When a germanium atom occupying an yttrium lattice site next to a germanium atom occupying an yttrium lattice site in cubic Y2O3 (No. 206) (charge +1, spin 1/2, on the Y site with 6 O at a mean 2.28 Å and the Y site with 6 O at a mean 2.28 Å, about C1 symmetry, nucleus: O with 1 Ge at 1.82 Å and 2 Y at 2.26 to 2.32 Å, 1.82 Å from the atom with the most spin) is calculated with DFT-HSE06 (remark: this charge is never the stable one), the principal ¹⁷O hyperfine value (smallest in size) is -32.3 MHz, the principal ¹⁷O hyperfine value (middle in size) is -32.4 MHz, the principal ¹⁷O hyperfine value (largest in size) is -78.0 MHz and the core-polarization part of the isotropic ¹⁷O hyperfine coupling is 11.8 MHz.